Simulation summary

At the r²SCAN ΔSCF on r²SCAN+rVV10 geometries level, a surface W atom (bonded to 10 W, and to Ga and C of the adsorbate; 0.1 Å above the adsorbate-free surface's top heavy atom) beside the adsorbed product of the step GaMe3 → GaMe2* + Me* on bare W(110) (coverage 0.88 per nm²) (remark: its lab check passed, but had no case like this; the product may have lower forms) shows a core-level W 4f7/2 binding energy (from the Fermi level, calibrated to one measured line) of 31.33 eV, a core-level W 4f7/2 binding-energy shift (relative to the substrate's own line) of -0.06 eV, an initial-state part of the W 4f7/2 shift (relative to the substrate's own line) of 0.09 eV and a final-state (screening) part of the W 4f7/2 shift (relative to the substrate's own line) of -0.15 eV.